Task: estimate the rev-vdW-DF2 on r2SCAN+rVV10 geometries result for the reaction Si-C + H2 → Si-H + H-C of one molecule with one Si-C bond in SiOCN glass (H atomic fraction 11%, model stoichiometry Si40O40N18C10H14) (lowest-lying among such bonds considered) (remark: barely checked against measurements; the glass is a bond-switching model; probably about 0.2 eV too low, to judge by coupled cluster on molecules).
Answer: transition-state energy relative to the gas-phase molecule and pristine glass 1.83 eV

Task: estimate the optB88-vdW//r2SCAN+rVV10 result for the reaction [C4H10O3P]H* + Ru(EtCp)2 → [C4H10O3P]Ru(EtCp)* + EtCpH (Ru(EtCp)2 = bis(ethylcyclopentadienyl)ruthenium) at a full inhibitor layer of butylphosphonic acid (bound by BuPO3H2 → PC4H10O3* + ½ H2; 5.7 per nm²) on bare (0001) face of ruthenium (supercell area of 1.57 nm²) (remark: not checked against measurements; from a constrained structure, not a true saddle; the reference layer relaxed to a lower form).
Answer: apparent activation energy relative to the separated reactants 6.73 eV and reaction barrier from the adsorbed state 7.62 eV

Task: estimate the rev-vdW-DF2//r2SCAN+rVV10 result for the reaction Mo(C6H6)2 → C12H11Mo* + H* (by C-H scission) at a full inhibitor layer of aniline (bound by aniline → C6H6N* + ½ H2; 2.6 per nm²) on bare (110) face of molybdenum (supercell area of 1.54 nm²) (remark: not checked against measurements; a structure isn't fully relaxed; an unconfirmed saddle; the inhibitors move aside, over an unknown barrier).
Answer: apparent activation energy relative to the separated reactants 1.50 eV and ΔE‡ shift of the TS level by the inhibitor (inhibited − uninhibited, best site on each) 4.43 eV

Q: What does r2SCAN+rVV10 give for the reaction AlMe2(OiPr) → AlC4H10O* + CH3* (AlMe2(OiPr) = isopropoxodimethylaluminium) at a full inhibitor layer of (dimethylamino)trimethylsilane (bound by SiMe3(NMe2) → SiC5H14N* + ½ H2; 2.0 per nm²), less one molecule per cell, on bare (110) face of tungsten (supercell area of 1.48 nm²) (remark: not checked against measurements; from a constrained structure, not a true saddle)?
A: The apparent activation energy relative to the separated reactants is -2.90 eV and the ΔE‡ shift of the TS level by the inhibitor (inhibited − uninhibited, best site on each) is 0.08 eV.

Q: What does r2SCAN on r2SCAN+rVV10 geometries give for the reaction Si-CH3 + H2O → Si-OH + CH4 of one molecule with one Si-CH3 bond in amorphous hydrogenated silicon carbide (a-SiC:H) containing 42 at.% hydrogen (Si40C44H60 model) (at one 1.88 Å bond picked for a low transition state, with the attacked Si bonded to 2 C and 2 Si, and the leaving C to 3 H and 1 Si at angles of 108°, 109° and 114° to the bond) (remark: barely checked against measurements; the glass is a bond-switching model; probably about 0.2 eV too low, to judge by coupled cluster on molecules)?
A: The transition-state energy relative to the gas-phase molecule and pristine glass is 1.77 eV and the barrier height from the molecule's lowest-energy configuration adjacent to the bond is 1.77 eV.

Task: estimate the r2SCAN+rVV10 result for the reaction N-H* + MoCl5 → N-MoCl4* + HCl at a full inhibitor layer of butylamine (bound by BuNH2 → C4H11N*; 1.7 per nm²) on a-Si3N4 with an areal density of 4.3 per nm² for NH2 and 4.3 per nm² for NH (supercell area of 1.16 nm²) (remark: not checked against measurements; an unconfirmed saddle; its edge-sharing tetrahedra may be unusually reactive; one patch of a glass that a learned potential made; the slab has a lower form).
Answer: apparent activation energy relative to the separated reactants -1.82 eV, reaction barrier from the adsorbed state 0.64 eV and ΔE‡ shift of the TS level by the inhibitor (inhibited − uninhibited, best site on each) -0.82 eV

Task: estimate the rev-vdW-DF2//r2SCAN+rVV10 result for the reaction MoCl5 → MoCl4* + Cl* at a full inhibitor layer of butanoic acid (bound by nPrCOOH + OH* → C4H7O2* + H2O; 4.5 per nm²) on amorphous Al2O3 with 7.2 OH per nm² (1.11 nm² cell) (remark: not checked against measurements; from a constrained structure, not a true saddle; one patch of a glass that a learned potential made; the slab has a lower form).
Answer: apparent activation energy relative to the separated reactants 2.75 eV, reaction barrier from the adsorbed state 3.27 eV and ΔE‡ shift of the TS level by the inhibitor (inhibited − uninhibited, best site on each) 4.17 eV

Task: estimate the r2SCAN+rVV10 result for the reaction [C5H13O2Si]* + Mo(PhEt)2 → [C5H13O2Si]Mo(PhEt)* + PhEt (Mo(PhEt)2 = bis(ethylbenzene)molybdenum) at a full inhibitor layer of trimethoxy(propyl)silane (bound by Si(nPr)(OMe)3 + H* → SiC5H13O2* + CH4O; 2.8 per nm²), less one molecule per cell, on amorphous SiO2 with 4.1 OH per nm² (1.45 nm² cell) (remark: not checked against measurements; from a constrained structure, not a true saddle; one patch of a glass that a learned potential made; the constraint may raise the top; the slab has a lower form).
Answer: apparent activation energy relative to the separated reactants 1.85 eV and reaction barrier from the adsorbed state 2.77 eV

Q: What does ωB97M-V//r2SCAN+rVV10 give for the reaction O-H* + SiH(NMe2)3 → O-SiH(NMe2)2* + HNMe2 (first ligand exchange) on m-ZrO2(-111) surface hydroxylated with 4.5 bridge-bonded OH per nm² (surface supercell of 1.33 nm²) (remark: r2SCAN+rVV10 missed its lab check on barriers)?
A: The TS energy vs. separated reactants is -0.58 eV, the reverse activation energy from the adsorbed products is 0.73 eV and the max(E_j − E_i) over all states i and later states j of the reaction path, including the desorbed state is 0.61 eV.

Q: What does rev-vdW-DF2 on r2SCAN+rVV10 geometries give for the reaction Si-O + NH3 → Si-NH2 + H-O of one molecule with one Si-O bond in Si2N2O with an amorphous structure (single typical site: bond length 1.61 Å, Si under attack with 1 O and 3 N neighbors, departing O with 2 Si neighbors and a bond angle of 163°) (remark: barely checked against measurements; a learned potential made the glass; probably about 0.2 eV too low, to judge by coupled cluster on molecules; the highest of 2 saddles; a higher saddle may lie on the way)?
A: The transition-state energy relative to the gas-phase molecule and pristine glass is 2.85 eV.

Q: What does optB88-vdW//r2SCAN+rVV10 give for the reaction Hf(NMe2)4 → Hf(NMe2)3* + NMe2* (Hf(NMe2)4 = tetrakis(dimethylamido)hafnium) at a full inhibitor layer of butanethiol (bound by BuSH → C4H9S* + ½ H2; 5.6 per nm²) on bare (110) face of copper (supercell area of 1.08 nm²) (remark: not checked against measurements; a surface atom is drawn up, over an unknown barrier; from a constrained structure, not a true saddle; the inhibitors move aside, over an unknown barrier)?
A: The apparent activation energy relative to the separated reactants is 3.37 eV and the reaction barrier from the adsorbed state is 4.15 eV.

Q: What does rev-vdW-DF2 on r2SCAN+rVV10 geometries give for the reaction Si-O + H2O → Si-OH + H-O of one molecule with one Si-O bond in amorphous carbon-doped silicon oxide (SiCOH) with a methyl/Si molar ratio of unity (represented by Si22C22O33H66) (single typical site: bond length 1.63 Å, Si under attack with 3 O and 1 C neighbors, departing O with 2 Si neighbors and a bond angle of 148°) (remark: barely checked against measurements; the glass is a bond-switching model; probably about 0.2 eV too low, to judge by coupled cluster on molecules)?
A: The transition-state energy relative to the gas-phase molecule and pristine glass is 1.39 eV and the barrier height from the molecule's lowest-energy configuration adjacent to the bond is 1.59 eV.